1. Li2SiSeS2 (Cc): GGA-PBEsol average high-frequency dielectric constant 4.701, zero-frequency electronic refractive index (directional average) 2.168
2. Be2 Se3 Te1 Zn2 (C2, monoclinic): GGA-PBEsol average high-frequency dielectric constant 7.195, zero-frequency electronic refractive index (directional average) 2.682
3. N10 Nb1 Ta5 (Amm2, orthorhombic): r²SCAN average high-frequency dielectric constant 9.851, zero-frequency electronic refractive index (directional average) 3.139
4. KNaIn2Br4 (P2/m): BLYP average high-frequency dielectric constant 3.766, zero-frequency electronic refractive index (directional average) 1.941
5. Ba2 Bi2 O2 S3 (C2/m, monoclinic), -2.25% biaxial strain in the (100) plane: r2SCAN+D3(BJ) average high-frequency dielectric constant 6.924, zero-frequency electronic refractive index (directional average) 2.631
6. Ag3AuSe2 (R32): GGA-PBEsol (remark: doubtful) average high-frequency dielectric constant 11.19, zero-frequency electronic refractive index (directional average) 3.345
7. As1 N6 Sb1 (R3, rhombohedral), +1.5% uniaxial strain along [11-20]: r2SCAN+D4 (remark: doubtful) average high-frequency dielectric constant 8.851, zero-frequency electronic refractive index (directional average) 2.975
8. Ga2 Ge1 S1 (I-42d, tetragonal): GGA-PBEsol (remark: doubtful) average high-frequency dielectric constant 13.55, c-axis component of the lattice thermal conductivity tensor at 300 K 9.453 W/mK, zero-frequency electronic refractive index (directional average) 3.681